r2SCAN gives BaAgO2 (P4/mmm) (remark: the crystal is unstable) an energy to give off O2 of -0.26 eV per molecule.
r2SCAN gives LiBF4 (lithium tetrafluoroborate) (F222, no. 22) a density of 1.58 g/cm³, an energy above competing phases of 33 meV/atom and a cohesive energy of 5.03 eV/atom. When LiBF4 (P3121) is measured, the density is 1.967 g/cm³.
PBE predicts that Ti3HC2O2 (P-3m1, no. 164) has a shear modulus of 98 GPa and a Young's modulus of 256 GPa.
r2SCAN+U gives lanthanum scandium fluoride (LaScF6) (Fm-3m, no. 225) a net magnetic moment of 0.0 μB per atom.
r2SCAN+rVV10 gives K2AgBS3 (P-1) a density of 2.83 g/cm³ and a cohesive energy of 3.85 eV/atom.
r2SCAN0 gives cubic CaSiO3 perovskite (Pm-3m) a formation energy of -3.1 eV per atom. Experiment gives CaSiO3 (wollastonite, P-1) a formation enthalpy of -377.9 kcal/mol (298 K).
r2SCAN gives yttrium platinum germanide (Y4Pt3Ge4) (C2/m, no. 12) a volume of 20 Å³ per atom.
r2SCAN+rVV10 predicts that Sr3Fe2O5(OH)2 (Cmmm, no. 65) has a formation energy of -2.3 eV per atom.